Computed values

1. Ir deposition on an Ir(211) substrate by thermal ALD with sequential exposures to Ir(CH2CHCH2)3 and then O3, doses: 10 Pa for 2 s then 100 Pa for 10 s, with 5 s purges: a mean-field microkinetic model on r²SCAN+rVV10//rev-vdW-DF2 (worse than guessing on published processes) (remark: this model missed its lab check; every site acts as a step edge in the model; the precursor already loosens a ligand as it lands; the model has no sink for the precursor's carbon, so any that stays limits growth; saturation is unsure, as dense layers rebuild the surface; unlimited, CVD-like growth from an endless supply of gas, with solid C favoured; may be a numerical spike) net Ir growth per cycle (300 °C) 53 atoms/nm²
2. thermal ALD of IrSi on Si-terminated IrSi(011) (b < a < c setting) using IrF6 followed by SiH3N(CH3)2, doses: 10 Pa for 2 s then 100 Pa for 10 s, with 5 s purges: a mean-field microkinetic model on rev-vdW-DF2 (worse than guessing on published processes) (remark: this model missed its lab check; some by-products' volatility is assumed; saturation is unsure, as dense layers rebuild the surface; by-products leave only because the model's crowding weakens their binding; self-limited growth, off the film's composition) net Ir growth per cycle (100 °C) 0.54 atoms/nm², net Si growth per cycle (100 °C) 0.00 atoms/nm²